First-principles data

Q: What does r2SCAN give for InIrTh (P-62m)?
A: The calculated electronic band gap is 0.00 eV.

Q: What does r²SCANh give for In15SnSi7O36(PO4) (Pm)?
A: The calculated electronic band gap is 1.59 eV.

Task: estimate the r2SCAN result for Ba2Li2KH5Cl2 (I4/mmm).
Answer: calculated electronic band gap 3.91 eV

Task: estimate the HSE06 result for Ga2Hg5Se8 (I-4m2).
Answer: calculated electronic band gap 0.80 eV